1. Al3 Te5 Tl1 in No. 24: r2SCAN+rVV10 cell volume per atom 32.7 Å^3/atom
2. SmAg2Sn2 in I4/mmm: the free ion's multiplets theoretical free-ion effective moment per f ion at 300 K 1.6 μ_B
3. Al6 Ba2 Se11 in No. 1: HSEsol cell volume per atom 26.4 Å^3/atom
4. B1 Li3 in No. 225: DFT (PBE) magnetic moment per atom 0.00 Bohr magnetons per atom
5. F3 Ti1 in No. 88: r2SCAN+U ρ_calc 2.31 g/cc, decomposition energy (negative if stable) 23 meV per atom; vs lab value: F3 Ti1 (R-3c): density = 2.98 g/cm³
6. Cd2 Cr1 Ga3 O8 in No. 166: r2SCAN+U E_form -1.99 eV per atom
7. Cs1 Cu1 F5 in No. 9: r2SCAN meta-GGA cell volume per atom 17.2 Å^3/atom
8. AuAlO2 in I41/a: r2SCAN+rVV10 calculated electronic band gap 0.59 eV